Computed values

monoclinic OsBr6F2 in P21/c, No. 14 was studied in HSE06, where its calculated band gap E_g equals 1.74 eV.

orthorhombic TiY2S5 in Pnma, No. 62 was studied in r²SCAN, where its calculated band gap E_g equals 1.16 eV.

Within r2SCAN+rVV10, tetragonal Cd4TeSeS2 in I-42m, No. 121 is found to have a calculated band gap E_g of 1.09 eV.

Within HSE06, monoclinic MnAt2O6 in P21, No. 4 is found to have a calculated band gap E_g of 2.65 eV.

Within r²SCAN, monoclinic Zr3MgY2N6 in C2/m, No. 12 is found to have a calculated band gap E_g of 0.00 eV.

Within r²SCAN, Ni4Pd15Au in P4/mmm is found to have a calculated band gap E_g of 0.00 eV.

Within HSE06, monoclinic FeZnCs6O5 in Cm, No. 8 is found to have a calculated band gap E_g of 2.57 eV.

Within r²SCAN, triclinic Ga4La3Ba5O16 in P1, No. 1 is found to have a calculated band gap E_g of 0.00 eV.

Within HSE06, TiAs2O7 in C2/c is found to have a calculated band gap E_g of 4.58 eV.

Within HSE06, tetragonal WO2I2 in P4/mmm, No. 123 is found to have a calculated band gap E_g of 0.00 eV.

Within HSE06, Cs2SrCd2S4 in C2/m is found to have a calculated band gap E_g of 2.96 eV.

LaGaIrO6 in P-31c was studied in HSE06, where its calculated band gap E_g equals 1.82 eV.

trigonal Be2TlK3F8 in P-3m1, No. 164 was studied in r²SCAN, where its calculated band gap E_g equals 4.98 eV.

Within r²SCAN, tetragonal Zn9AgPd2 in P4/mmm, No. 123 is found to have a calculated band gap E_g of 0.00 eV.

Within HSE06, RbBiH2F8 in P-1 is found to have a calculated band gap E_g of 5.14 eV.

orthorhombic TaCa2Na3O6 in Fddd, No. 70 was studied in HSE06, where its calculated band gap E_g equals 5.93 eV.